Simulation summary

Compound; Space group; Functional; Result
RbGa3; I-4m2; DFT (r2SCAN); "density of states effective mass for electrons 1.5 m0; effective density of states in the conduction band at 300 K 4.6e+19 cm⁻³; E_CB2 − E_CB1 0.34 eV; hole effective mass 0.24 m0; hole DOS mass mdh 2.0 m0; valence-band effective DOS at 300 K 7.2e+19 cm⁻³"
C24H20BCs (cesium tetraphenylborate); #121; r2SCAN+rVV10; "slope of Eg versus pressure -120 meV/GPa; calculated band gap volume deformation potential 1.05 eV; calculated slope of the minimum direct gap vs. ln(V/V0) 0.60 eV; bulk modulus −V(∂P/∂V) 8.8 GPa"
Y2RhSb; #38; DFT (r2SCAN); "interband imaginary permittivity ε″ at 3 eV 12; interband imaginary permittivity ε″ at 5 eV 9.8"
NaSrAcCl6; #102; r2SCAN+rVV10; V/N 32.0 Å³/atom
V8CrAl2; C2/m; DFT (r2SCAN); "Al quadrupolar coupling constant CQ (absolute value) 6.32 MHz; highest nuclear quadrupole resonance frequency of aluminum 1.89 MHz"
Ca2CuIn8; #123; DFT (r2SCAN); "bare conduction-electron plasma energy Ep 5.98 eV; smallest eigenvalue of the unscreened plasma frequency tensor 5.15 eV; lowest bulk plasmon energy 11.54 eV; localized surface plasmon resonance quality factor −ε1/ε2 at 633 nm 1.3; total solar absorptance of an opaque surface 21 %; daylight transmittance of a 10 nm film 20 %"
Y2Au2Sn; #136; DFT (r2SCAN); "minimum Au–Au interatomic distance 2.83 angstrom; minimum yttrium–gold bond distance d_min 2.92 angstrom; minimum gold–tin bond distance d_min 3.10 angstrom"
Cs2HfCl8; #12; r2SCAN+rVV10; effective mass of electrons 1.70 m0
Sc5Cu2Al4; #55; DFT (r2SCAN); "R at λ = 450 nm 52 %; R at λ = 550 nm 56 %; R at λ = 633 nm 56 %; R at λ = 650 nm 56 %"
AuRh2Te4; C2/m; DFT (r2SCAN); "L* 79; a* value -3; CIELAB b* (+ yellow, − blue) 6; C*ab 7"
Mg2ZrTa3N6; #12; DFT (r2SCAN); "DOS(EF) (with SOC) 0.26 per eV per atom; cohesive energy with SOC 6.40 eV/atom"
Sr5Bi2Sb2; #64; r2SCAN+rVV10; "minimum Sb–Sb interatomic distance 2.90 angstrom; minimum strontium–bismuth bond distance d_min 3.36 angstrom"
SrAgAu2Ga2; #164; DFT (r2SCAN); "average Bader volume of Sr 19.7 Å³; average Bader volume of Ag 17.6 Å³; average Bader volume of Au 27.1 Å³; average Bader volume of Ga 17.6 Å³"
Ba3SiO5 (tribarium silicate); #140; r2SCAN shifted to the HSE06 gap; "absorption threshold for vertical transitions at α = 1 μm⁻¹ 5.56 eV; calculated energy difference ΔE (absorption onset minus band gap) 0.55 eV; absorption threshold for vertical transitions at α = 10 μm⁻¹ 6.50 eV; absorption coefficient at 589 nm from direct transitions 0.00 per μm; ideal solar cell efficiency for a 0.5 μm thick absorber with direct absorption only 0.0 %"
Y4AgBiS8; #160; r2SCAN+rVV10; formation energy per atom -1.77 eV/atom
Ga2AmSe4; #66; r2SCAN+rVV10; V/N 25.6 Å³/atom